DFT results

With HSE06 at r2SCAN's lattice, we obtain for C on O's site next to a vacancy of O in β-Ga2O3 (C2/m) (charge -2, at a 4-fold site of O and a 3-fold site of O, C1 symmetry) an average C–Ga bond length over 2 bonds to the defect C of 1.903 Å.